{"compound": "V₂LuBa₃O₉", "space_group": "P6₃/mmc", "method": "r²SCAN", "net magnetic moment μ [μB/atom]": 0.07}
{"compound": "TiSiC₂", "space_group": "P3m1", "method": "HSE", "calculated minimum vertical band gap [eV]": 2.221}
{"compound": "TiHf₄O₁₀", "space_group": "C2/m", "method": "GGA-PBE", "remark": "doubtful", "direction-averaged hole mass mh (harmonic mean) [m₀]": 0.723}
{"compound": "Ru₂Ta₃", "space_group": "P4/mmm", "system": "at a pressure of 3 GPa", "method": "GGA-PBEsol", "volume [A^3/atom]": 15.7}